With GGA-PBEsol, we obtain for Bi1 Ga1 In2 P2 (Cm) a formation energy of -0.10 eV/atom. With r²SCAN, we obtain for Ca1 H1 N1 (I4mm) (remark: doubtful: two programs disagree under PBEsol) a birefringence n$_∥$ − n$_⊥$ relative to the optic axis of -0.036. With GGA-PBEsol, we obtain for Li3 Na3 Po2 Te1 (Imm2) (under uniaxial strain of +2.25% in the [001] direction, other dimensions fixed) (remark: without LO-TO splitting) a maximum zone-center phonon frequency (no LO-TO splitting) of 249 cm-1. Calculations on Br1 Cl5 Cs1 Si1 Tl1 (Imm2) with r2SCAN+SOC yield an effective mass of electrons of 0.58 m0. With HSE, we obtain for VNi6Bi (P4/mmm) (-1% biaxial strain in the (001) plane) a lowest zone-center optical phonon frequency (negative if imaginary) of 43.38 cm-1. With PET-OMAD-S (machine-learned potential), we obtain for Ga1 Hg1 Se2 (R$\bar{3}$m) a formation energy of -0.29 eV/atom. With HSE12, we obtain for Ag3 Bi1 Cd2 O6 (C2/m) (remark: doubtful) a theoretical E$_g$ (direct) of 1.331 eV. Calculations on ordered PbGe$_{3.5}$Si$_{0.5}$ (Imm2) with r²SCAN yield a volume of 25.8 A^3/atom. Calculations on ordered SrCd$_2$Al$_{0.5}$In$_{0.5}$Si (C2) (at the lattice parameters of Sr$_2$Zn$_4$AlInSi$_2$) with r²SCAN yield a lowest zone-center optical phonon frequency (negative if imaginary) of 58.97 cm-1. With mBEEF, we obtain for C1 Mo2 (P$\bar{3}$m1) (+1.5% (10$\bar{1}$0) biaxial strain) a volume of 12.5 A^3/atom. With GGA-PBEsol, we obtain for B2 S6 Si1 Sr1 (P1) a shear modulus (VRH average) of 29.51 GPa, a Hill Young's modulus E$_H$ of 73.89 GPa, a Voigt-Reuss-Hill Poisson ratio ν$_{VRH}$ of 0.252, an aggregate compressional wave velocity V$_P$ of 5.412 km/s and a shear sound speed (polycrystalline) of 3.117 km/s. With GGA-PBEsol, we obtain for niobium monoselenide (NbSe) (P$\bar{6}$m2) (remark: without LO-TO splitting) a maximum zone-center phonon frequency (no LO-TO splitting) of 273 cm-1. Calculations on NbMoSe2Te2 (P3m1) with rVV10 (remark: doubtful: two programs disagree under rVV10) yield a net magnetic moment μ of 0.10 Bohr magnetons per atom. With PET-OMat-S (machine-learned potential), we obtain for Ru5 Si4 Ti1 (P4/mmm) a formation energy of -0.65 eV/atom. Calculations on ordered Ba$_{0.5}$Sr$_{1.5}$CuO$_2$Se (I4mm) with r²SCAN yield a DOS near E$_F$ (about ±0.4 eV) of 0.293 states/eV per atom, an ω$_{max}$(Γ) of the simulation cell of 505.3 cm-1 and a mixing energy relative to Ba$_2$CuO$_2$Se and Sr$_2$CuO$_2$Se in the P4/mmm structure of 5.944 meV per atom. Calculations on ordered Mg$_{0.4}$Cd$_{0.6}$S$_{0.6}$Se$_{0.4}$ (R3m) (-3% (0001) biaxial strain) with PET-MAD-S 1.6+D3(BJ) (machine-learned potential) (remark: without LO-TO splitting) yield a maximum zone-center phonon frequency (no LO-TO splitting) of 389 cm-1. With r2SCAN+rVV10, we obtain for LuSi2TaO8 (I-4) a hole effective mass m$_h$* harmonically averaged over directions of 1.593 m0. Calculations on luzonite-type In$_{0.25}$Ga$_{0.75}$P with HSE yield a theoretical E$_g$ (direct) of 2.060 eV. Calculations on Sr2AgSb (R-3m) with mBJ yield an effective mass of electrons of 0.18 m0. With r2SCAN+rVV10, we obtain for Ca2 La1 Nb1 O6 (I4/m) a theoretical E$_g$ (direct) of 3.553 eV. With rVV10, we obtain for Br6 Cu2 Mo1 (R$\bar{3}$) a volume of 26.1 A^3/atom. With EAM (force field), we obtain for Ag2 Co3 Ni3 (P3m1) (remark: without LO-TO splitting) a maximum zone-center phonon frequency (no LO-TO splitting) of 303 cm-1. With GGA-PBEsol, we obtain for Ga2 Se2 Sr1 Te2 (Cccm) (remark: without LO-TO splitting) a maximum zone-center phonon frequency (no LO-TO splitting) of 259 cm-1. Calculations on HfSi (P63/mmc) with r²SCAN yield a calculated density of 7.219 g/cm3, a mean distance to the closest neighbouring atom of 2.613 angstrom, a lattice constant a of 4.583 angstrom, a c-axis lattice parameter of 5.225 angstrom and a closest interatomic contact involving hafnium of 2.613 angstrom. Measurements on HfSi (Pnma) find a density of 10.28 g/cm³ (X-ray). Calculations on H1 N1 Pb2 (P$\bar{3}$m1) with vdW-DF2 yield a lowest zone-center optical phonon frequency (negative if imaginary) of -236.2 cm-1. With r²SCAN, we obtain for Bi1 Ga1 O3 (R3c) (remark: without LO-TO splitting) a maximum zone-center phonon frequency (no LO-TO splitting) of 689 cm-1. With HSE, we obtain for ordered Zn$_{0.25}$Cd$_{0.75}$ZrBi (I4mm) a formation energy of -0.33 eV/atom. Calculations on Br1 Cl1 Ge1 (Pnma) (at the lattice parameters of GeClI) with PBE0-1/3 yield a theoretical E$_{gap}$ of 4.67 eV. With SevenNet-l3i5 (machine-learned potential), we obtain for BaSrAgZn (R3m) (remark: without LO-TO splitting) a maximum zone-center phonon frequency (no LO-TO splitting) of 159 cm-1. Calculations on Li1 Pb1 Ru1 Ta1 (F$\bar{4}$3m) with GGA-PBEsol (remark: without LO-TO splitting) yield a maximum zone-center phonon frequency (no LO-TO splitting) of 397 cm-1. With GGA-PBEsol, we obtain for Hf4 In1 Mg1 N2 (P$\bar{6}$m2) a resistivity ρ at 300 K of 46.2 uOhm cm. Calculations on ordered RbSe$_{0.75}$S$_{0.25}$ (P3m1) with GGA-PBEsol yield an elastic constant C$_{13}$ of 7.62 GPa, an elastic constant C$_{33}$ of 14.23 GPa, an elastic constant C$_{44}$ of 9.23 GPa, a Voigt-Reuss-Hill Poisson ratio ν$_{VRH}$ of 0.260, an aggregate compressional wave velocity V$_P$ of 2.670 km/s and a shear sound speed (polycrystalline) of 1.520 km/s.